Within r2SCAN+rVV10, a neutral Al vacancy (next to 9 Al and 2 Mn) in MnCoAl12 [Amm2] (28-atom cell) is found to have a density of states within about 0.4 eV of the Fermi energy of 0.346 states/eV per atom.
Within TM, the Cr2MoNbC2 (110) surface [P4mm] (8.6 Å thick film) is found to have a density of states within about 0.2 eV of the Fermi energy of 0.734 states/eV per atom.
Within GGA-PBEsol, a neutral Be vacancy (site 2 of 4) in Zn3CdBe4Te8 [P3m1] (relative to the pure elements, supercell of 48 atoms) (remark: doubtful) is found to have an energy of formation of 1.85 eV.
YZr3N4 [Pm-3m] was studied in r²SCAN, where its a equals 4.653 Å.
Within HSE, TiLi2Cs2Te4 [P2] is found to have a calculated band gap of 1.97 eV.
NiPd2Sc [P4/mmm] was studied in MACE-MPA-0 (machine-learned potential), where its Voigt–Reuss–Hill shear modulus equals 63.37 GPa, its Young's modulus (Voigt–Reuss–Hill average) equals 165.0 GPa, its C11 equals 207.6 GPa, its C12 equals 108.0 GPa, its C13 equals 108.0 GPa and its C33 equals 185.6 GPa.
Within GGA-PBEsol, AlGa2Hf2 [P4/mbm] is found to have a density of states within about 0.4 eV of the Fermi energy of 0.443 states/eV per atom.
Within GGA-PBEsol, Al3W6NbTa2 [Immm] is found to have a bulk modulus B of 229 GPa.